| Compound | Space group | Functional | Result |
|---|---|---|---|
| GaBP2 | P3m1 | GGA-PBEsol | G_VRH 81.78 GPa; Young's modulus E in the Hill approximation 197.2 GPa; c11 218.2 GPa; c12 52.19 GPa; c13 40.67 GPa |
| WV2Ru | Fm-3m | PET-OMAD-S (machine-learned potential) | bulk elastic modulus 248 GPa |